dissociation of Ru(acac)3* into Ru(acac)2* and acac* on Ru(0001) with 15.7 preadsorbed Zn atoms per nm², 1.59 nm² cell, acac: acetylacetonate
functional: optB88-vdW//rev-vdW-DF2
remark: the same calculation in rev-vdW-DF2 missed its lab check on clean surfaces' barriers; DFT didn't follow the whole path
activation barrier from the adsorbed reactant: 0.59 eV
energy of the transition state relative to the gas-phase reactant: -0.17 eV

layered hexagonal GaN alloyed with Zn and Hf (8.33% and 8.33% of the cation sublattice, respectively), flat layers imposed, on a wurtzite-phase (0001) template at 0% epitaxial strain, single quasirandom Ga$_{40}$Zn$_4$Hf$_4$N$_{48}$ supercell
functional: GGA-PBEsol
remark: not checked against measurements
lattice constant a: 3.224 Å
lattice constant c: 5.022 Å

α-cristobalite SiO2(101) with 4.9 single silanols per nm², band of the Si-O stretch of OH bonded to Si (mixed with the motion of the slab's own bonds; the higher in wavenumber of 2 such; 3 modes per cell) at the reacting site before the step O-Hf(C5H5)2Cl* + H2O → O-Hf(C5H5)2(OH)* + HCl (earlier: HfCp2Cl2 binds at O-H and loses Cl as HCl), 1.6 nm² cell
functional: rev-vdW-DF2
mean length of the stretching bonds: 1.636 Å

clean GaAs(110), reaction AsH3(g) → AsH2* + H* (dissociative adsorption; AsH2 goes to the Ga atom and H to the Bi atom) at two bonded surface atoms (bare Ga and bare Bi), 1.35 nm² cell
functional: transition-state theory on r2SCAN+rVV10
remark: this method missed its lab check on barriers
log10 of the rate of crossing the barrier in s⁻¹ (from the gas at 1 Torr, per free site, 400 °C): -0.5
log10 of the rate of crossing the barrier in s⁻¹ (from the gas at 1 Torr, per free site, 550 °C): 0.1
log10 of the rate of crossing the barrier in s⁻¹ (from the gas at 1 Torr, per free site, 700 °C): 0.6
log10 of the rate constant of crossing the barrier in s⁻¹ (from the adsorbed state, 400 °C): 5.5
log10 of the rate constant of crossing the barrier in s⁻¹ (from the adsorbed state, 550 °C): 6.8
log10 of the rate constant of crossing the barrier in s⁻¹ (from the adsorbed state, 700 °C): 7.8

the reaction Rh(acac)(CO)2* → Rh(acac)(CO)* + CO* on Rh(211) precovered with 7.9 NH per nm², 1.78 nm² cell, acac: acetylacetonate
functional: harmonic transition-state theory on rev-vdW-DF2
remark: this method missed its lab check on clean surfaces' barriers; the barrier may be too high, as the path starts above the reactants' lowest state; the layer rearranges into a higher form than its reference, and a lower one may exist; may be too fast, as any rise to the separated fragments isn't counted
log10 of the forward rate constant in s⁻¹ (200 °C): 9.1
log10 of the forward rate constant in s⁻¹ (300 °C): 9.8
log10 of the forward rate constant in s⁻¹ (400 °C): 10.3
log10 of the reaction probability per collision from the gas (300 °C, if the layer doesn't block it): 0.0

monoclinic gallium sesquioxide, iron-indium pair (Fe$_{\mathrm{Ga}}$–In$_{\mathrm{Ga}}$), charge 0, spin 5/2, on the Ga site with 6 O at a mean 2.00 Å and the Ga site with 6 O at a mean 2.00 Å, about C1 symmetry, nucleus: Fe with 6 O at 1.94 to 2.12 Å, part of the defect and with the most spin
functional: HSE06 hybrid DFT
remark: transition-metal guests' couplings missed their lab check; the orbital term is left out, and may be large
isotropic ⁵⁷Fe hyperfine coupling a: -21.0 MHz
axial ⁵⁷Fe hyperfine coupling b (A∥ = a + 2b): 0.08 MHz

ZrSSe(Se-Zr-S)/PtSe$_2$ on sliding AbC AcB → AbC BaC, ZrSSe on top and its atoms listed from the bottom, registry given bottom first, anions in caps, strained to a shared lattice constant a
functional: HSE06-D3(BJ) on r2SCAN+rVV10 geometries
remark: not checked against measurements
change in the electrostatic potential step (vacuum above minus below): -133.0 mV
switchable 2D polarization (half the magnitude of the change in the vertical dipole per area): 0.589 pC/m

amorphous In-Ga-Zn oxide (In:Ga:Zn = 5:1:6), Zn atom (bonded to 4 O at 1.88 to 2.08 Å), defect-free, quenched sample 5
functional: LAK on r2SCAN geometries
remark: such values missed their lab check; a learned potential made the glass
quadrupole coupling C_Q of ⁶⁷Zn: -21.8 MHz

SiO$_2$-capped Si$_{0.5}$Ge$_{0.5}$(001) pseudomorphically strained to silicon, Si atom (bonded to 1 H at 1.48 Å, 2 O at 1.64 to 1.65 Å and 1 Si at 2.31 Å; bonded to the added H; 0.2 Å into the Si0.5Ge0.5 from the interface) at interstitial H (charge 0; spin moment 1 μB; 0.6 Å into the amorphous SiO2 from the interface) in a stack
functional: r2SCAN ΔSCF on HSE06 geometries
remark: atoms' shifts narrowly missed their lab check; one small model of the interface; the alloy is an ordered stand-in; the mean of any spin-split line; includes a wider rearrangement of the stack; the frozen core made Si's shifts 12% too large in test molecules
core-level Si 2p binding-energy shift (relative to the same atom without the defect): -0.26 eV

dissociation of adsorbed SiH$_2$SiH$_2$ into 2 adsorbed SiH$_2$ on the Co/Si-terminated CoSi$_2$(110) surface
functional: RPBE//rev-vdW-DF2
remark: not checked against measurements
reaction energy (each species adsorbed separately): 0.39 eV

monoclinic hafnium(IV) oxide in P2$_1$/c, tungsten-vacancy pair (W$_{\mathrm{Hf}}$–V$_{\mathrm{O}}$), charge state -2, S = 1, O site with 3 Hf neighbors at 2.08 Å on average, approximate C1 symmetry
functional: DD-PBE0 on HSE06 geometries
remark: the ground state is unsure
net spin on all the Hf atoms: 0.25 electrons
net spin on all the O atoms: 0.47 electrons
net spin on all the W atoms: 1.28 electrons

amorphous oxide with a metal composition of In:Ga:Zn = 1:3:6, O atom (neighbours Ga at 1.94 Å (which has 4 O), Zn at 1.96 Å (4 O), Zn at 1.97 Å (4 O), Zn at 2.01 Å (3 O); 2.57 Å from the defect) at an O vacancy (charge +2; the missing O was bonded to 4 Zn; nearest metals Zn at 2.4 Å, Zn at 2.8 Å, Zn at 3.0 Å, Zn at 3.1 Å and Ga at 3.6 Å)
functional: r2SCAN with a full core hole
remark: such values missed their lab check; a learned potential made the glass; includes a lasting rearrangement of the glass
shift of the onset of the O K-edge absorption (relative to the same atom without the defect): 0.04 eV
shift of the centroid of the O K-edge absorption (relative to the same atom without the defect): -0.22 eV

4H-carborundum, niobium substitutional on silicon (Nb$_{\mathrm{Si}}$), 4H, site Si_k, q = -1, 2S = 2, n$_{def}$ = 1 × 10²⁰ cm⁻³, no phonon-carrier scattering, directional avg.
functional: HSE06 (partly with r2SCAN force constants) + T-matrix and Boltzmann transport
remark: the same calculation in r2SCAN missed its lab check on dopants that give free carriers; leaves out scattering by the defect's spin or reorientation; rough, as its electronic state depends on the k-points
lattice thermal conductivity at 300 K (with only the defect's mass change): 206 W/(m K)

GaN (gallium mononitride), tungsten substitutional on gallium (W$_{\mathrm{Ga}}$), charge q = +1, electron spin 1, symmetry ≈ C_3v
functional: HSE06 hybrid DFT
net spin on all the Ga atoms: 0.18 electrons
net spin on all the N atoms: 0.36 electrons
net spin on all the W atoms: 1.46 electrons

bond scission in Si$_3$H$_8$* to give SiH$_3$SiH$_2$* and SiH$_3$* on Si-terminated NiSi$_2$(111) with a pre-existing Ni adlayer of 15.6 atoms per nm², 1.15 nm² surface supercell
functional: harmonic transition-state theory on RPBE//rev-vdW-DF2
remark: an adsorbate has partly split; it may split as it lands; the barrier may be far too high, as the path may not begin at the reactant's lowest pose; the saddle is mainly another motion than the bond's breaking
log10 of the forward rate constant in s⁻¹ (200 °C): 5.7
log10 of the forward rate constant in s⁻¹ (300 °C): 6.9
log10 of the forward rate constant in s⁻¹ (400 °C): 7.8

low-density amorphous InGaZnO$_4$ (5.24 g/cm³) with an O vacancy, averaged over sites
functional: r2SCAN meta-GGA
remark: a learned potential made the glass; not checked against measurements; the RPA puts such levels lower in energy
transition level below conduction band (+2/0): -0.06 eV
transition level below conduction band (+2/0, after any downhill hop at each charge): -0.14 eV